Simulation summary

crystal & space group & case & theory & remark & result \\
\hline
HfO$_{2}$ & Pca2$_{1}$ & Al$_\text{Hf}$-N$_\text{O}$, charge +1, spin 1/2, on the O site with 3 Hf at a mean 2.10 Å, about C1 symmetry, nucleus: O with 3 Hf at 2.03 to 2.13 Å, 2.59 Å from the atom with the most spin & DD-PBE0 on HSE06 geometries & the electron may be partly the host's own & isotropic ¹⁷O hyperfine constant A$_{iso}$ -9.60 MHz; ¹⁷O dipolar hyperfine coupling T (A∥ = a$_{iso}$ + 2T) -5.39 MHz; ¹⁷O quadrupolar coupling constant C$_{Q}$ 1.74 MHz; atomic spin population (Voronoi partitioning) 0.031 electrons \\
HfZrO4 & Pc & Ti on Hf's site next to interstitial H, polar orthorhombic phase, Hf and Zr in alternate (001) planes, charge -2, spin 1/2, about C1 symmetry, nucleus: O with 2 Zr at 2.10 to 2.22 Å, 1 Ti at 2.14 Å and 1 Hf at 2.25 Å, 2.14 Å from the atom with the most spin & DD-PBE0 on HSE06 geometries & - & isotropic ¹⁷O hyperfine constant A$_{iso}$ 2.43 MHz; ¹⁷O dipolar hyperfine coupling T (A∥ = a$_{iso}$ + 2T) -1.20 MHz; ¹⁷O quadrupolar coupling constant C$_{Q}$ -1.62 MHz; atomic spin population (Voronoi partitioning) 0.006 electrons \\
α-Al$_{2}$O$_{3}$ & - & Y$_\text{Al}$-Zn$_\text{Al}$, charge +2, spin 3/2, about C1 symmetry, nucleus: O with 4 Al at 1.88 to 2.04 Å, 2.45 Å from the atom with the most spin & r²SCAN on HSE06 geometries & the ground state is unsure; in a test radical the isotropic part was over 25% off the all-electron value & isotropic ¹⁷O hyperfine constant A$_{iso}$ -9.02 MHz; ¹⁷O dipolar hyperfine coupling T (A∥ = a$_{iso}$ + 2T) -9.04 MHz \\
monoclinic ZrO$_{2}$ & - & Tc$_\text{Zr}$, charge +1, spin 1, about C1 symmetry, nucleus: O with 1 Tc at 1.92 Å and 2 Zr at 2.16 to 2.23 Å, 1.92 Å from the atom with the most spin & DD-PBE0 on HSE06 geometries & - & isotropic ¹⁷O hyperfine constant A$_{iso}$ -4.61 MHz; ¹⁷O dipolar hyperfine coupling T (A∥ = a$_{iso}$ + 2T) -5.41 MHz; ¹⁷O quadrupolar coupling constant C$_{Q}$ -4.13 MHz; atomic spin population (Voronoi partitioning) 0.083 electrons \\